crystal  case  theory  intrinsic atomic orbital charge on Mg [e]  intrinsic atomic orbital charge on the 1-hydroxyethane-1,1-diphosphonate ligand [e]  mean intrinsic atomic orbital charge per water ligand [e]  intrinsic atomic orbital charge on the most positive H [e]
[Mg(C2H4O7P2)(H2O)4]²⁻ anion in water  octahedral, singlet, ligand bound by 2 phosphoryl O, protonated at alcohol O; ligand, in any protonation state: 1-hydroxyethane-1,1-diphosphonate  ωB97M-V/SMD//B3LYP-D4 with no outer waters  1.64  -3.59  -0.01  0.430